Calculated properties

Compound  Case  Theory  Remark  Energy relative to 0.75 perovskite SrTiO3 + 0.25 perovskite SrZrO3 [meV per formula unit]
Zr-doped SrTiO3 perovskite (1 Zr replacing Ti per 4 f.u.)  cell relaxed at zero pressure  HSE06 on r2SCAN+rVV10 geometries  not checked against measurements  56.6
a (111) superlattice of perovskite SrTiO3 and SrZrO3  3 and 1 cation planes in turn, stress-free  r2SCAN+rVV10  not checked against measurements  63.4